Relaxed structures from a DFT study of these cases:
- a Si vacancy with added 2 H near the interface of pseudomorphic Si0.75Ge0.25 on Si(001)
- a Si vacancy near the interface of pseudomorphic Si0.75Ge0.25 on Si(001)

They can include metastable forms and reference structures, such as a clean host or a free molecule. Learned potentials proposed many of the starting structures, and made any amorphous part.

A periodic cell (Ge30H2Si209, charge -2), relaxed in r2SCAN:
241
Lattice="12.174 0 0 0 12.174 0 0 0 32.9198" pbc="T T T"
Si 7.912 0.6 0.69
Si 11.56 1.855 0.698
Si 3.035 3.033 0.711
Si 6.677 4.288 0.691
Ge 10.34 5.477 0.716
Si 1.827 6.685 0.71
Si 5.466 7.927 0.709
Ge 9.118 9.135 0.716
Ge 0.625 10.309 0.693
Si 4.266 11.565 0.717
Ge 0.012 0.027 2.091
Si 3.658 1.217 2.083
Ge 7.307 2.446 2.086
Si 10.965 3.636 2.109
Si 2.405 4.851 2.064
Si 6.104 6.11 2.058
Si 9.748 7.311 2.123
Si 1.229 8.481 2.111
Si 4.855 9.74 2.092
Si 8.472 10.98 2.091
Ge 4.247 5.499 3.442
Si 7.908 6.713 3.442
Si 1.863 0.612 3.472
Si 5.467 1.801 3.466
Si 9.16 3.034 3.48
Si 0.601 4.278 3.463
Si 11.579 7.898 3.48
Si 3.038 9.139 3.471
Si 6.67 10.356 3.466
Ge 10.306 11.571 3.501
Si 6.088 0.007 4.845
Si 3.612 7.322 4.846
Si 7.295 8.521 4.797
Si 10.974 9.713 4.835
Si 2.465 10.977 4.831
Si 9.719 1.248 4.897
Ge 1.21 2.438 4.873
Ge 4.868 3.63 4.882
Ge 8.532 4.883 4.859
Si 0.004 6.081 4.86
Si 7.888 0.645 6.229
Si 1.822 6.688 6.23
Ge 5.479 7.89 6.212
Ge 9.136 9.086 6.209
Ge 0.62 10.372 6.231
Si 4.261 11.619 6.208
Si 11.533 1.831 6.274
Si 3.03 3.054 6.29
Si 6.707 4.258 6.268
Si 10.382 5.471 6.258
Si 12.172 0.035 7.648
Si 3.657 1.231 7.626
Si 7.305 2.445 7.627
Si 10.96 3.657 7.644
Si 2.429 4.883 7.63
Si 6.083 6.059 7.63
Si 9.724 7.255 7.626
Si 1.212 8.503 7.592
Ge 4.883 9.79 7.609
Ge 8.541 10.982 7.621
Si 1.832 0.638 8.994
Si 5.478 1.86 8.988
Si 9.129 3.037 9.002
Si 0.614 4.273 9.009
Si 4.264 5.454 8.992
Si 7.907 6.656 8.982
Ge 11.557 7.921 9.011
Ge 3.008 9.149 9.012
Si 6.713 10.361 9.008
Si 10.377 11.581 9.032
Ge 6.12 0.034 10.385
Si 9.733 1.22 10.376
Si 1.253 2.46 10.368
Si 4.87 3.656 10.386
Si 8.495 4.851 10.361
Si 0.027 6.082 10.395
Ge 3.665 7.273 10.42
Ge 7.32 8.511 10.385
Si 10.956 9.768 10.42
Si 2.377 10.996 10.379
Ge 10.324 5.516 11.749
Si 7.953 0.636 11.797
Ge 11.59 1.806 11.756
Si 3.047 3.071 11.762
Si 6.696 4.263 11.756
Si 1.812 6.682 11.801
Si 5.507 7.881 11.805
Si 9.142 9.165 11.791
Si 0.611 10.35 11.779
Ge 4.219 11.591 11.765
Si 3.621 1.261 13.146
Si 7.331 2.465 13.135
Si 1.243 8.531 13.135
Ge 10.956 3.666 13.192
Si 2.444 4.873 13.162
Si 6.118 6.068 13.164
Si 9.705 7.345 13.158
Ge 4.885 9.727 13.182
Si 8.532 10.979 13.161
Si 0.01 12.142 13.173
Si 1.836 0.6 14.51
Ge 5.485 1.84 14.531
Si 0.641 4.274 14.543
Si 4.282 5.479 14.518
Ge 11.562 7.955 14.528
Si 10.355 11.557 14.533
Si 9.093 3.093 14.56
Si 7.919 6.708 14.551
Si 3.03 9.113 14.553
Si 6.733 10.362 14.554
Ge 9.721 1.23 15.917
Ge 1.225 2.427 15.93
Si 4.884 3.691 15.928
Si 8.552 4.911 15.95
Si 3.693 7.293 15.893
Si 7.337 8.543 15.915
Si 10.935 9.772 15.945
Si 2.447 10.971 15.881
Si 6.095 12.161 15.926
Ge -0.001 6.081 15.959
Si 0.626 10.398 17.241
Si 7.886 0.601 17.313
Si 11.549 1.844 17.332
Si 3.082 3.059 17.302
Si 6.71 4.293 17.287
Si 1.897 6.695 17.27
Si 5.506 7.921 17.269
Si 9.141 9.095 17.325
Si 4.261 11.56 17.272
Si 10.31 5.58 17.386
Si 1.339 8.576 18.539
Si 3.662 1.213 18.646
Si 7.302 2.452 18.646
Si 4.895 9.744 18.641
Si 8.536 10.954 18.648
Si 10.934 3.689 18.657
Si 2.444 4.873 18.662
Si 6.107 6.107 18.664
Si 12.158 12.171 18.663
Si 9.885 7.442 18.82
H 0.125 8.198 19.301
Si 1.832 0.585 20.003
Si 5.484 1.824 20.01
Si 9.122 3.054 20.023
Si 0.617 4.222 20.008
Si 4.273 5.479 20.009
Si 7.957 6.741 19.977
Si 3.076 9.14 20.002
Si 6.715 10.345 20.008
Si 10.352 11.515 20.041
H 11.743 7.097 20.615
Si 10.925 9.568 21.221
Si 9.737 1.203 21.345
Si 1.22 2.402 21.365
Si 4.87 3.65 21.37
Si 8.512 4.898 21.355
Si 3.648 7.299 21.366
Si 7.306 8.519 21.378
Si 2.408 10.933 21.373
Si 6.082 12.165 21.367
Si 0.029 5.966 21.453
Si 0.511 10.302 22.642
Si 7.917 0.594 22.723
Si 11.556 1.803 22.723
Si 3.041 3.034 22.726
Si 6.699 4.263 22.723
Si 5.474 7.916 22.724
Si 9.156 9.153 22.695
Si 4.244 11.556 22.721
Si 10.331 5.443 22.757
Si 1.84 6.681 22.751
Si 3.644 1.207 24.087
Si 7.304 2.425 24.078
Si 10.943 3.621 24.104
Si 2.446 4.856 24.101
Si 6.082 6.086 24.086
Si 9.732 7.314 24.066
Si 1.195 8.534 24.059
Si 4.86 9.737 24.088
Si 8.509 10.936 24.088
Si 0.004 12.13 24.052
Si 1.809 0.601 25.438
Si 5.475 1.818 25.441
Si 0.603 4.252 25.448
Si 7.916 6.696 25.438
Si 11.558 7.905 25.434
Si 3.022 9.133 25.43
Si 10.346 11.556 25.43
Si 9.12 3.021 25.46
Si 4.266 5.469 25.457
Si 6.684 10.35 25.453
Si 9.736 1.196 26.811
Si 1.214 2.429 26.809
Si 4.873 3.641 26.81
Si 8.514 4.864 26.803
Si 12.167 6.084 26.802
Si 3.64 7.307 26.795
Si 7.298 8.517 26.802
Si 10.951 9.733 26.799
Si 2.428 10.957 26.803
Si 6.071 12.169 26.813
Si 7.903 0.597 28.169
Si 11.561 1.823 28.171
Si 3.04 3.042 28.167
Si 6.693 4.253 28.172
Si 10.341 5.471 28.164
Si 1.821 6.695 28.163
Si 5.47 7.91 28.156
Si 9.126 9.127 28.163
Si 0.603 10.346 28.162
Si 4.245 11.567 28.174
Si 3.642 1.22 29.537
Si 7.3 2.425 29.533
Si 10.952 3.65 29.535
Si 2.434 4.872 29.526
Si 6.072 6.083 29.524
Si 9.729 7.298 29.522
Si 1.216 8.523 29.526
Si 4.867 9.734 29.521
Si 8.515 10.951 29.532
Si 0 12.171 29.528
Si 1.82 0.61 30.898
Si 5.471 1.825 30.9
Si 9.123 3.037 30.895
Si 0.612 4.263 30.889
Si 4.253 5.48 30.9
Si 7.897 6.696 30.881
Si 11.559 7.906 30.877
Si 3.048 9.125 30.888
Si 6.686 10.345 30.889
Si 10.346 11.571 30.886
Si 8.491 4.866 32.237
Si 0.016 6.096 32.245
Si 7.272 8.513 32.244
Si 10.95 9.734 32.221
Si 2.469 10.959 32.242
Si 9.74 1.216 32.263
Si 1.214 2.438 32.257
Si 4.854 3.652 32.263
Si 3.647 7.305 32.267
Si 6.083 12.169 32.259

A periodic cell (Ge30H2Si209, charge -1, net moment 1 μB), relaxed in r2SCAN:
241
Lattice="12.174 0 0 0 12.174 0 0 0 32.9198" pbc="T T T"
Si 7.912 0.598 0.692
Si 11.561 1.853 0.698
Si 3.035 3.032 0.714
Si 6.677 4.286 0.693
Ge 10.34 5.475 0.717
Si 1.826 6.684 0.712
Si 5.465 7.924 0.71
Ge 9.117 9.134 0.717
Ge 0.625 10.308 0.696
Si 4.266 11.564 0.719
Ge 0.012 0.026 2.094
Si 3.658 1.216 2.085
Ge 7.308 2.445 2.087
Si 10.967 3.635 2.11
Si 2.406 4.852 2.066
Si 6.104 6.109 2.06
Si 9.749 7.31 2.124
Si 1.229 8.481 2.113
Si 4.856 9.739 2.092
Si 8.472 10.979 2.093
Ge 4.248 5.5 3.445
Si 7.91 6.714 3.443
Si 1.863 0.613 3.474
Si 5.468 1.801 3.467
Si 9.161 3.034 3.482
Si 0.602 4.279 3.465
Si 11.579 7.899 3.482
Si 3.039 9.139 3.472
Si 6.67 10.357 3.467
Ge 10.306 11.572 3.503
Si 6.089 0.008 4.847
Si 3.614 7.325 4.849
Si 7.297 8.523 4.798
Si 10.975 9.715 4.836
Si 2.467 10.979 4.833
Si 9.721 1.25 4.899
Ge 1.212 2.44 4.875
Ge 4.87 3.632 4.883
Ge 8.533 4.884 4.859
Si 0.006 6.083 4.862
Si 7.888 0.649 6.231
Si 1.824 6.691 6.233
Ge 5.482 7.895 6.214
Ge 9.136 9.089 6.211
Ge 0.621 10.375 6.232
Si 4.262 11.622 6.21
Si 11.536 1.833 6.276
Si 3.032 3.057 6.291
Si 6.708 4.261 6.269
Si 10.383 5.473 6.258
Si 3.659 1.234 7.629
Si 7.306 2.45 7.629
Si 10.962 3.66 7.644
Si 2.433 4.887 7.632
Si 6.085 6.064 7.632
Si 9.727 7.259 7.626
Si 1.213 8.508 7.593
Ge 4.886 9.796 7.612
Ge 8.542 10.986 7.623
Si 0.002 0.037 7.651
Si 1.835 0.642 8.998
Si 5.479 1.867 8.991
Si 9.131 3.043 9.003
Si 0.616 4.278 9.009
Si 4.266 5.46 8.995
Si 7.909 6.662 8.983
Ge 11.559 7.927 9.012
Ge 3.01 9.154 9.012
Si 6.716 10.37 9.013
Si 10.379 11.587 9.034
Ge 6.125 0.045 10.389
Si 9.736 1.228 10.378
Si 1.254 2.467 10.369
Si 4.873 3.663 10.39
Si 8.497 4.857 10.361
Si 0.03 6.088 10.394
Ge 3.667 7.28 10.42
Ge 7.323 8.517 10.385
Si 10.958 9.774 10.42
Si 2.382 11 10.382
Ge 10.327 5.524 11.748
Si 7.958 0.651 11.804
Ge 11.592 1.815 11.758
Si 3.046 3.08 11.763
Si 6.7 4.271 11.758
Si 1.813 6.689 11.802
Si 5.51 7.887 11.804
Si 9.144 9.174 11.79
Si 0.612 10.358 11.779
Ge 4.226 11.596 11.768
Si 3.622 1.269 13.144
Si 7.338 2.482 13.148
Si 1.243 8.54 13.136
Ge 10.96 3.677 13.192
Si 2.446 4.883 13.166
Si 6.12 6.075 13.164
Si 9.708 7.353 13.156
Ge 4.889 9.73 13.185
Si 8.535 10.989 13.162
Si 0.012 12.151 13.172
Si 1.838 0.609 14.509
Ge 5.482 1.851 14.53
Si 0.641 4.286 14.547
Si 4.285 5.486 14.518
Si 7.922 6.718 14.55
Ge 11.562 7.964 14.528
Si 10.356 11.571 14.532
Si 9.104 3.116 14.572
Si 3.031 9.121 14.553
Si 6.737 10.372 14.557
Ge 9.723 1.244 15.918
Ge 1.229 2.437 15.928
Si 4.886 3.7 15.93
Si 3.694 7.301 15.89
Si 7.336 8.548 15.916
Si 10.94 9.786 15.941
Si 2.449 10.98 15.879
Si 6.09 12.172 15.921
Si 8.559 4.941 15.967
Ge 0.004 6.095 15.965
Si 0.627 10.408 17.241
Si 7.877 0.622 17.304
Si 11.553 1.857 17.329
Si 3.083 3.067 17.304
Si 6.711 4.303 17.288
Si 1.904 6.701 17.272
Si 5.505 7.929 17.268
Si 9.138 9.131 17.319
Si 4.261 11.568 17.27
Si 10.329 5.606 17.416
Si 1.346 8.587 18.535
Si 3.661 1.218 18.645
Si 7.298 2.462 18.648
Si 4.895 9.75 18.638
Si 8.519 10.979 18.64
Si 12.159 0.01 18.66
Si 10.939 3.696 18.666
Si 2.446 4.879 18.667
Si 6.099 6.114 18.659
Si 9.836 7.478 18.836
H 0.152 8.213 19.325
Si 1.832 0.589 20.002
Si 5.48 1.829 20.011
Si 9.122 3.054 20.021
Si 0.62 4.224 20.016
Si 4.274 5.482 20.014
Si 7.935 6.738 20
Si 3.081 9.14 20.002
Si 6.708 10.351 20.008
Si 10.339 11.536 20.021
H 11.774 7.108 20.645
Si 10.879 9.57 21.183
Si 9.727 1.208 21.355
Si 1.221 2.401 21.369
Si 4.867 3.65 21.374
Si 8.511 4.891 21.362
Si 3.641 7.298 21.369
Si 7.281 8.521 21.385
Si 2.406 10.931 21.366
Si 6.074 12.168 21.367
Si 0.03 5.959 21.47
Si 0.505 10.267 22.614
Si 7.907 0.595 22.726
Si 11.554 1.798 22.723
Si 3.04 3.031 22.73
Si 6.696 4.26 22.728
Si 5.458 7.912 22.734
Si 9.137 9.135 22.694
Si 4.237 11.554 22.722
Si 10.327 5.436 22.764
Si 1.843 6.672 22.761
Si 12.16 12.109 24.036
Si 3.642 1.203 24.089
Si 7.298 2.423 24.085
Si 10.942 3.612 24.108
Si 2.446 4.848 24.109
Si 6.079 6.083 24.09
Si 9.729 7.305 24.073
Si 1.19 8.523 24.061
Si 4.852 9.736 24.092
Si 8.511 10.935 24.082
Si 1.798 0.584 25.422
Si 5.471 1.814 25.446
Si 7.911 6.69 25.443
Si 11.554 7.902 25.438
Si 3.015 9.13 25.434
Si 6.684 10.341 25.447
Si 10.341 11.549 25.433
Si 9.117 3.016 25.463
Si 0.601 4.246 25.452
Si 4.265 5.464 25.462
Si 9.733 1.193 26.815
Si 1.208 2.414 26.8
Si 4.869 3.637 26.815
Si 8.513 4.858 26.807
Si 12.164 6.079 26.806
Si 3.637 7.303 26.797
Si 7.296 8.514 26.805
Si 10.948 9.728 26.802
Si 2.422 10.953 26.803
Si 6.075 12.163 26.811
Si 7.902 0.593 28.173
Si 11.559 1.818 28.172
Si 3.035 3.031 28.165
Si 6.691 4.248 28.175
Si 10.338 5.466 28.168
Si 1.818 6.691 28.165
Si 5.466 7.906 28.159
Si 9.123 9.124 28.167
Si 0.6 10.341 28.165
Si 4.246 11.561 28.169
Si 3.645 1.214 29.536
Si 7.298 2.422 29.536
Si 10.951 3.646 29.536
Si 2.43 4.864 29.523
Si 6.071 6.079 29.526
Si 9.727 7.294 29.525
Si 1.214 8.519 29.528
Si 4.864 9.73 29.522
Si 8.514 10.948 29.536
Si 12.173 12.167 29.53
Si 1.821 0.605 30.897
Si 5.47 1.822 30.902
Si 9.122 3.034 30.896
Si 0.611 4.26 30.891
Si 4.249 5.474 30.897
Si 7.896 6.693 30.883
Si 11.557 7.904 30.879
Si 3.046 9.121 30.889
Si 6.684 10.343 30.891
Si 10.345 11.568 30.889
Si 8.491 4.864 32.24
Si 0.015 6.094 32.247
Si 7.271 8.511 32.246
Si 10.95 9.732 32.225
Si 2.469 10.957 32.244
Si 9.74 1.215 32.264
Si 1.216 2.435 32.258
Si 4.854 3.651 32.265
Si 3.645 7.3 32.267
Si 6.083 12.167 32.262

A periodic cell (Ge30H2Si209), relaxed in r2SCAN:
241
Lattice="12.174 0 0 0 12.174 0 0 0 32.9198" pbc="T T T"
Si 7.913 0.601 0.695
Si 11.561 1.855 0.698
Si 3.036 3.032 0.717
Si 6.68 4.288 0.697
Ge 10.344 5.475 0.72
Si 1.827 6.685 0.714
Si 5.468 7.927 0.711
Ge 9.12 9.137 0.718
Ge 0.624 10.311 0.697
Si 4.265 11.565 0.722
Ge 0.009 0.027 2.093
Si 3.657 1.216 2.086
Ge 7.308 2.445 2.089
Si 10.968 3.634 2.11
Si 2.405 4.851 2.066
Si 6.105 6.11 2.061
Si 9.749 7.31 2.122
Si 1.227 8.481 2.111
Si 4.854 9.738 2.092
Si 8.471 10.98 2.092
Ge 4.247 5.498 3.442
Si 7.91 6.712 3.441
Si 1.861 0.61 3.471
Si 5.468 1.799 3.465
Si 9.161 3.032 3.48
Si 0.602 4.276 3.464
Si 11.579 7.896 3.479
Si 3.037 9.136 3.469
Si 6.669 10.354 3.464
Ge 10.304 11.569 3.501
Si 6.086 0.003 4.842
Si 3.61 7.319 4.843
Si 7.294 8.519 4.794
Si 10.971 9.711 4.831
Si 2.462 10.974 4.827
Si 9.718 1.246 4.895
Ge 1.208 2.435 4.87
Ge 4.868 3.628 4.878
Ge 8.532 4.88 4.856
Si 0.003 6.079 4.858
Si 7.886 0.641 6.223
Si 1.82 6.684 6.227
Ge 5.478 7.885 6.205
Ge 9.134 9.082 6.205
Ge 0.616 10.368 6.225
Si 4.258 11.614 6.202
Si 11.533 1.827 6.27
Si 3.029 3.05 6.283
Si 6.706 4.255 6.262
Si 10.381 5.466 6.253
Si 12.169 0.029 7.642
Si 3.653 1.225 7.618
Si 7.302 2.441 7.619
Si 10.958 3.651 7.638
Si 2.427 4.878 7.623
Si 6.081 6.056 7.623
Si 9.723 7.25 7.619
Si 1.205 8.5 7.584
Ge 4.878 9.784 7.599
Ge 8.536 10.977 7.613
Si 1.829 0.632 8.986
Si 5.475 1.855 8.975
Si 9.126 3.03 8.993
Si 0.613 4.266 9.001
Si 4.261 5.448 8.983
Si 7.905 6.65 8.974
Ge 11.553 7.916 9.004
Ge 3.002 9.145 8.999
Si 6.707 10.354 8.995
Si 10.372 11.577 9.023
Si 8.489 4.842 10.349
Ge 6.114 0.025 10.367
Si 9.729 1.214 10.368
Si 1.252 2.453 10.359
Si 4.866 3.647 10.373
Si 0.024 6.075 10.384
Ge 3.655 7.268 10.402
Ge 7.315 8.506 10.371
Si 10.95 9.764 10.409
Si 2.372 10.99 10.368
Ge 11.588 1.798 11.744
Si 6.69 4.25 11.74
Ge 10.32 5.505 11.733
Ge 4.216 11.588 11.75
Si 7.944 0.624 11.78
Si 3.047 3.06 11.752
Si 1.808 6.671 11.791
Si 5.496 7.875 11.78
Si 9.134 9.163 11.777
Si 0.604 10.346 11.766
Si 3.619 1.251 13.14
Si 7.31 2.444 13.119
Si 6.094 6.057 13.133
Si 9.695 7.336 13.132
Si 1.239 8.526 13.116
Ge 10.953 3.657 13.177
Si 2.442 4.86 13.151
Ge 4.877 9.72 13.156
Si 8.53 10.976 13.154
Si 0.009 12.139 13.163
Si 1.834 0.594 14.503
Ge 5.474 1.831 14.537
Si 9.083 3.053 14.522
Si 0.64 4.254 14.531
Si 4.274 5.469 14.508
Si 7.895 6.697 14.505
Ge 11.553 7.946 14.497
Si 3.027 9.113 14.529
Si 6.716 10.367 14.532
Si 10.355 11.562 14.524
Ge 9.724 1.227 15.926
Ge 1.219 2.412 15.934
Si 4.854 3.683 15.931
Si 8.481 4.866 15.87
Ge 0.008 6.078 15.923
Si 3.678 7.294 15.865
Si 7.291 8.525 15.865
Si 10.952 9.767 15.916
Si 2.459 10.965 15.864
Si 6.099 12.152 15.933
Si 10.289 5.426 17.241
Si 9.1 9.128 17.229
Si 0.639 10.397 17.224
Si 7.902 0.578 17.325
Si 3.05 3.072 17.321
Si 6.687 4.263 17.279
Si 1.892 6.705 17.254
Si 5.482 7.919 17.254
Si 4.258 11.568 17.272
Si 11.555 1.828 17.353
Si 9.584 7.241 18.532
Si 1.376 8.597 18.53
Si 3.654 1.226 18.648
Si 7.3 2.429 18.649
Si 6.043 6.083 18.635
Si 4.908 9.752 18.632
Si 10.936 3.682 18.678
Si 2.397 4.907 18.674
Si 8.558 10.912 18.665
Si 0.007 12.145 18.672
H 10.726 7.599 19.397
H 0.239 8.21 19.391
Si 1.808 0.684 20.015
Si 5.477 1.827 20.016
Si 9.14 2.97 20.023
Si 0.509 4.512 20.043
Si 4.231 5.497 20.017
Si 7.86 6.651 20.002
Si 3.093 9.188 20.003
Si 6.724 10.33 20.012
Si 10.439 11.316 20.042
Si 1.167 2.57 21.349
Si 9.782 1.083 21.352
Si 4.86 3.665 21.369
Si 8.525 4.831 21.371
Si 3.638 7.338 21.375
Si 7.311 8.494 21.378
Si 2.426 11.003 21.372
Si 6.096 12.163 21.366
Si 12.049 6.444 21.456
Si 11.076 9.387 21.456
Si 7.93 0.581 22.724
Si 11.562 1.827 22.711
Si 3.021 3.072 22.721
Si 6.692 4.256 22.733
Si 10.322 5.512 22.748
Si 5.474 7.915 22.738
Si 0.629 10.319 22.749
Si 4.262 11.575 22.731
Si 1.809 6.753 22.754
Si 9.142 9.078 22.756
Si 0.003 0.001 24.079
Si 3.642 1.234 24.078
Si 7.31 2.421 24.079
Si 10.948 3.655 24.078
Si 2.418 4.892 24.087
Si 6.079 6.084 24.098
Si 4.872 9.746 24.096
Si 8.533 10.938 24.092
Si 9.696 7.283 24.158
Si 1.254 8.547 24.158
Si 1.827 0.61 25.446
Si 5.476 1.827 25.438
Si 9.124 3.046 25.447
Si 0.598 4.266 25.445
Si 10.354 11.566 25.448
Si 4.249 5.484 25.451
Si 7.879 6.684 25.498
Si 11.562 7.915 25.465
Si 3.073 9.146 25.496
Si 6.7 10.344 25.454
Si 6.083 0.003 26.807
Si 9.739 1.22 26.809
Si 1.214 2.439 26.806
Si 4.866 3.65 26.805
Si 8.508 4.853 26.831
Si 12.168 6.086 26.82
Si 3.661 7.303 26.831
Si 7.291 8.525 26.834
Si 10.956 9.744 26.82
Si 2.442 10.975 26.828
Si 7.907 0.612 28.169
Si 11.565 1.831 28.172
Si 3.043 3.044 28.169
Si 6.682 4.25 28.185
Si 10.34 5.473 28.178
Si 1.825 6.697 28.177
Si 5.476 7.911 28.194
Si 9.127 9.136 28.18
Si 0.611 10.354 28.176
Si 4.264 11.577 28.185
Si 0.002 0.005 29.534
Si 3.652 1.228 29.543
Si 7.294 2.427 29.543
Si 10.955 3.652 29.543
Si 2.437 4.871 29.533
Si 6.08 6.08 29.544
Si 9.731 7.302 29.532
Si 1.219 8.526 29.535
Si 4.866 9.741 29.539
Si 8.516 10.964 29.537
Si 1.825 0.612 30.899
Si 5.472 1.828 30.914
Si 9.122 3.039 30.898
Si 0.615 4.263 30.896
Si 4.254 5.479 30.907
Si 7.904 6.696 30.894
Si 11.561 7.909 30.883
Si 3.048 9.128 30.899
Si 6.689 10.353 30.897
Si 10.348 11.577 30.89
Si 8.497 4.866 32.246
Si 0.018 6.098 32.25
Si 7.274 8.517 32.249
Si 10.95 9.737 32.225
Si 2.467 10.963 32.249
Si 9.74 1.219 32.266
Si 1.218 2.438 32.261
Si 4.856 3.655 32.274
Si 3.647 7.305 32.273
Si 6.083 12.171 32.269
